Computed values

Q: What does PBE+U give for AuNiO2 in P-4m2?
A: The density of states within about 0.4 eV of the Fermi level is 0.323 states/eV per atom.

Task: estimate the GGA-PBE result for Sc substituting for Ta in TiTaAl4 in Amm2 (1 in 6).
Answer: density of states within about 0.4 eV of the Fermi level 0.439 states/eV per atom

Q: What does LDA give for Nb substituting for Pt in 1T-PtSe2 in P-3m1 (under +1.5% of biaxial strain in the (0001) plane, 1 in 9)?
A: The density of states within about 0.4 eV of the Fermi level is 0.344 states/eV per atom.

Q: What does vdW-DF give for orthorhombic ordered HfZrTa0.5Nb0.5N3 in Amm2?
A: The density of states within about 0.4 eV of the Fermi level is 0.331 states/eV per atom.

Task: estimate the LDA result for V_N^× (site 2 of 2) in trigonal Ta6CN2 in P312 (27 atoms per supercell).
Answer: density of states within about 0.4 eV of the Fermi level 0.381 states/eV per atom

Q: What does GGA-PBE give for hexagonal W3Pd3SiGe2 in P-6?
A: The density of states within about 0.4 eV of the Fermi level is 0.608 states/eV per atom.

Task: estimate the LAK result for P_C in tetragonal CSi7 in P-4m2 (1 out of 4).
Answer: density of states within about 0.4 eV of the Fermi level 0.097 states/eV per atom

Task: estimate the GGA-PBEsol result for Si_Al (6-fold site) in trigonal Co2GaAl2 in P3m1 (1 out of 12).
Answer: density of states within about 0.4 eV of the Fermi level 0.698 states/eV per atom

Q: What does rev-vdW-DF2 give for a neutral Se interstitial in Pt2SSeTe2 in Pm (24-atom cell)?
A: The density of states within about 0.4 eV of the Fermi level is 0.394 states/eV per atom.

Task: estimate the r²SCAN result for orthorhombic ordered Hf0.5Zr0.5TaSi2 in Pmm2.
Answer: density of states within about 0.4 eV of the Fermi level 0.436 states/eV per atom

Task: estimate the optB86b-vdW result for trigonal Ge2SbGaTe5 in P3m1.
Answer: density of states within about 0.4 eV of the Fermi level 0.392 states/eV per atom

Task: estimate the GGA-PBEsol result for monoclinic Mo3Co3Sn2Si2 in Pm.
Answer: density of states within about 0.4 eV of the Fermi level 0.947 states/eV per atom